r2SCAN gives Li2HgZnF8 (C2/m) a magnetisation of 0.11 T and a spin polarisation at Fermi level of 1 %.